DFT results

PtHf₆P₂ (space group P6̄2m, #189) | MACE-MPA-0 (machine-learned potential) (remark: without LO-TO splitting) | highest zone-center phonon frequency 217 cm⁻¹
Nb₂LaO₆ (space group C2/m, #12) | DFT (PBEsol) (remark: without LO-TO splitting) | highest zone-center phonon frequency 770 cm⁻¹
Ga₆ScY₂ (space group P6/mmm, #191) | MACE-MPA-0 (machine-learned potential) (remark: without LO-TO splitting) | highest zone-center phonon frequency 269 cm⁻¹
SnZrS₃Se (space group Cm, #8) | rVV10 (remark: without LO-TO splitting) | highest zone-center phonon frequency 309 cm⁻¹
VZrTe₄ (space group P2/m, #10) | rVV10 (remark: without LO-TO splitting) | highest zone-center phonon frequency 222 cm⁻¹
HgCd₂SeTe₂ (space group Cmc2₁, #36) | Stillinger-Weber (force field) (remark: without LO-TO splitting) | highest zone-center phonon frequency 227 cm⁻¹
ordered In₀.₈Ga₀.₂Te₀.₆Se₀.₄ (space group R3̄m, #166) | DFT (PBEsol) (remark: without LO-TO splitting) | highest zone-center phonon frequency 134 cm⁻¹
AgNiCo₂ (space group I4/mmm, #139) | DFT (PBEsol) (remark: without LO-TO splitting) | highest zone-center phonon frequency 259 cm⁻¹
PbSn5Te6 (space group C2/m) | PET-OMat-S (machine-learned potential) (remark: without LO-TO splitting) | highest zone-center phonon frequency 113 cm⁻¹
BiYO₂I₂ (space group P4mm, #99) | rVV10 (remark: without LO-TO splitting) | highest zone-center phonon frequency 450 cm⁻¹
MgNbPt2 (space group P4/mmm) | PET-OMat-S (machine-learned potential) (remark: without LO-TO splitting) | highest zone-center phonon frequency 298 cm⁻¹
Bi₂AgS₃F (space group P2₁/m, #11) | DFT (PBEsol) (remark: without LO-TO splitting) | highest zone-center phonon frequency 295 cm⁻¹
Ga₂Au₅Ge₂ (space group C2/m, #12) | DFT (PBEsol) (remark: without LO-TO splitting) | highest zone-center phonon frequency 214 cm⁻¹
SnY₂N (space group P6₃/mmc, #194) | PET-OMat-S (machine-learned potential) (remark: without LO-TO splitting) | highest zone-center phonon frequency 410 cm⁻¹
Ni₃MnMg₂ (space group P6₃/mmc, #194) | PET-OMat-S (machine-learned potential) (remark: without LO-TO splitting) | highest zone-center phonon frequency 330 cm⁻¹
Ga₂Ti₆O (space group Fm3̄m, #225) | DFT (PBEsol) (remark: without LO-TO splitting) | highest zone-center phonon frequency 516 cm⁻¹
Cu₄NiPtCo₂ (space group P3m1, #156) | MACE-MPA-0 (machine-learned potential) (remark: without LO-TO splitting) | highest zone-center phonon frequency 245 cm⁻¹
Pd₄Sc₂LaMg (space group R3̄m, #166) | DFT (PBEsol) (remark: without LO-TO splitting) | highest zone-center phonon frequency 308 cm⁻¹
BiLi₂CsBr₆ (space group R3̄, #148) | DFT (PBEsol) (remark: without LO-TO splitting) | highest zone-center phonon frequency 256 cm⁻¹
AgCu4Al2 (space group I4/mmm) | DFT (PBEsol) (remark: without LO-TO splitting) | highest zone-center phonon frequency 299 cm⁻¹
AgAu₄Mn (space group P4/mmm, #123) | MACE-MPA-0 (machine-learned potential) (remark: not the ground state; without LO-TO splitting) | highest zone-center phonon frequency 158 cm⁻¹
Zn₅CuHf₆ (space group Immm, #71) | DFT (PBEsol) (remark: without LO-TO splitting) | highest zone-center phonon frequency 206 cm⁻¹
SbSeO (space group C2) | rVV10 (remark: without LO-TO splitting) | highest zone-center phonon frequency 505 cm⁻¹
Pt5Al (space group Cmmm) | DFT (PBEsol) (remark: without LO-TO splitting) | highest zone-center phonon frequency 253 cm⁻¹